DFT results

[HSE06+rVV10 on r2SCAN+rVV10 geometries] Pt adatom on a free-standing 1T-ZrS2 monolayer with a nearest-neighbour S divacancy across the layer, one vacancy in the top and one in the bottom face, as adsorbed, periodic sheet model with 46 atoms: highest occupied level relative to vacuum on the atom side = -5.19 eV, absolute LUMO level on the vacuum scale, atom side = -4.88 eV
[HSE06+rVV10 on r2SCAN+rVV10 geometries] one Cr atom on free-standing pristine hexagonal bilayer SiO2, where it lands, in a periodic sheet of 84 atoms: highest occupied level relative to vacuum on the atom side = -4.40 eV, absolute LUMO level on the vacuum scale, atom side = -2.45 eV
[r2SCAN+rVV10] lone chromium adatom on suspended monolayer 1H-WSe2 with a tungsten monovacancy, binding site reached from above, in-plane periodic sheet, 80 atoms per cell excluding the adatom: highest occupied level relative to vacuum on the atom side = -5.31 eV, absolute LUMO level on the vacuum scale, atom side = -4.24 eV
[r2SCAN+rVV10] free-standing monolayer 1H-MoS2 with a vacancy of one Mo and all its six S neighbours, in a periodic sheet of 74 atoms: HOMO energy relative to the vacuum level = -5.71 eV, E_LUMO − E_vac = -5.42 eV